ScAl [Pm-3m], randomly placed Sc atoms on Al sites, 6.1 per 100 lattice sites, or 12% of the Al sites, begun with parallel moments by PBEsol (remark: relaxed without spin) -> mean absolute value of the on-site magnetic moments m$_{i}$ 0.00 Bohr magnetons, maximum magnitude of the on-site magnetic moment 0.18 Bohr magnetons
titanium monosilicide (TiSi) [Pnma], randomly distributed substitutional Ti on Si sites, defect site fraction 12.0/100 overall, 24% on Si sites, spin-polarized with FM initial guess by PBEsol (remark: the lattice partly rebuilt itself on relaxing; a cell changed shape, which a film might not allow; relaxed without spin) -> mean absolute value of the on-site magnetic moments m$_{i}$ 0.00 Bohr magnetons, maximum magnitude of the on-site magnetic moment 0.03 Bohr magnetons
ruthenium monoaluminide (RuAl) [Pm$\bar{3}$m], randomly distributed substitutional Ru on Al sites, defect site fraction 11.8/100 overall, 24% on Al sites, spin-polarized with FM initial guess by PBEsol (remark: some moments ended antiparallel, which may not be the lowest order) -> mean absolute value of the on-site magnetic moments m$_{i}$ 0.07 Bohr magnetons, maximum magnitude of the on-site magnetic moment 1.33 Bohr magnetons
CoAl [Pm-3m], antisite disorder, long-range order parameter 0.51, where 1 is ordered and 0 random, begun with parallel moments by r2SCAN on PBEsol geometries (remark: a cell changed shape, which a film might not allow; this functional tends to overestimate metals' moments) -> mean absolute value of the on-site magnetic moments m$_{i}$ 0.55 Bohr magnetons, maximum magnitude of the on-site magnetic moment 2.10 Bohr magnetons